Computed values

CCSD(T) embedded in RPA+ gives Cl diffusing interstitially in indium phosphide (charge state +1) (remark: not checked against measurements) a migration energy for three-dimensional diffusion of 1.26 eV.
r²SCAN with HSE06 band edges gives In at the Ge position in half-Heusler TiPtGe (Δμ at the growth limit of lowest defect ΔHf) a formation energy in the 0 charge state with the Fermi level at the valence band maximum of 0.78 eV and a formation energy in the -1 charge state with the Fermi level at the valence band maximum of 0.82 eV.